Within r2SCAN meta-GGA, GaCo8Y3 [R3m] is found to have a plasma energy ħω_p of 2.39 eV, a vF,rms of 1.90 ×10⁵ m/s, a λ × ρ0 of 19.8 ×10⁻¹⁶ Ω m², a lowest plasma frequency ωp of 2.20 eV, a max. plasma freq. of 2.73 eV and a ρ0λ along the best axis of 18.7 ×10⁻¹⁶ Ω m².

CuRh3Sr2As4 [P-4m2] was studied in r2SCAN meta-GGA, where its plasma energy ħω_p equals 4.26 eV, its vF,rms equals 4.92 ×10⁵ m/s, its λ × ρ0 equals 14.1 ×10⁻¹⁶ Ω m², its lowest plasma frequency ωp equals 2.80 eV, its max. plasma freq. equals 4.82 eV and its ρ0λ along the best axis equals 11.1 ×10⁻¹⁶ Ω m².